DFT results

Within revPBE, In₂MgSn in Cmmm (remark: doubtful) is found to have a N(E) within ~0.4 eV of E_F of 0.423 states/eV per atom.